With rev-vdW-DF2, we obtain for Al–N(CH3)2 bond cleavage in Al(N(CH3)2)2Cl* giving Al(N(CH3)2)Cl* + N(CH3)2* on the Al termination of NiAl(100) a length of the breaking Al-N bond in the transition state of 3.30 Å, a magnitude of the TS imaginary frequency with the slab atoms held fixed of 90 cm-1, a net QTAIM charge on the adsorbate in the transition state of -1.61 e and a ZPE correction to Ea,fwd of -0.07 eV.